First-principles data

Ta4CN in C2/m by r²SCAN -> magnetic moment 0.00 Bohr magnetons per atom
Ag2In2GeS6 in Cc by r2SCAN+rVV10 -> magnetic moment 0.00 Bohr magnetons per atom
Cu2MoO4 in Fddd by r2SCAN+rVV10 -> magnetic moment 0.00 Bohr magnetons per atom
TaNi5 in Cmmm by r2SCAN+rVV10 -> magnetic moment 0.00 Bohr magnetons per atom
uranium copper silicide (UCu4Si2) in Cmmm by r²SCAN -> magnetic moment 0.00 Bohr magnetons per atom
NiSb2O4 in P4_2/mbc by r2SCAN+U+rVV10 -> magnetic moment 0.00 Bohr magnetons per atom
scandium osmium boride (ScOsB2) in Pnma by r2SCAN+rVV10 -> magnetic moment 0.00 Bohr magnetons per atom
Sc7Pt2S2 in Imm2 by r²SCAN (remark: the magnetic order is undecided) -> magnetic moment 0.05 Bohr magnetons per atom
dittmarite-type KMnPO4·H2O by r2SCAN+U+rVV10 -> magnetic moment 0.00 Bohr magnetons per atom
Lu8Ge3VO20 in P1 by r²SCAN (remark: the magnetic order is undecided) -> magnetic moment 0.03 Bohr magnetons per atom
wurtz-kesterite ZnCu2GeS4 by r²SCAN -> magnetic moment 0.00 Bohr magnetons per atom
lithium tin oxide (Li8SnO6) in R-3 by HSE -> magnetic moment 0.00 Bohr magnetons per atom
intermetallic Fe53Rh in R32 by r²SCAN -> magnetic moment 2.73 Bohr magnetons per atom
palladium telluride (PdTe4) in C2/m by rev-vdW-DF2 -> magnetic moment 0.00 Bohr magnetons per atom
sodium lutetium oxide (NaLuO2) in R-3m by r2SCAN+rVV10 -> magnetic moment 0.00 Bohr magnetons per atom
In3SbSe2 in I4/mmm by r2SCAN+rVV10 -> magnetic moment 0.00 Bohr magnetons per atom
Al36(CN)N35 in Cm by r²SCAN (remark: the magnetic order is undecided) -> magnetic moment 0.03 Bohr magnetons per atom
Rb2VO3 in Cmcm by r2SCAN+U (remark: the magnetic order is undecided) -> magnetic moment 0.17 Bohr magnetons per atom
cobalt aluminum silicide (Co3Al2Si) in P4/mmm by r²SCAN -> magnetic moment 0.24 Bohr magnetons per atom
tetragonal MoBaO4 by HSEsol -> magnetic moment 0.00 Bohr magnetons per atom
iron titanium oxide (FeTiO3) in Cc by r2SCAN+U -> magnetic moment 0.00 Bohr magnetons per atom
CuC6O2NH4 in P2_1/c by r2SCAN+rVV10 -> magnetic moment 0.00 Bohr magnetons per atom
potassium mercury oxide (K2HgO2) in I4/mmm by r2SCAN+rVV10 -> magnetic moment 0.00 Bohr magnetons per atom
barium chromium niobium oxide (Ba2CrNbO6) in P6_3/mmc by r²SCAN -> magnetic moment 0.00 Bohr magnetons per atom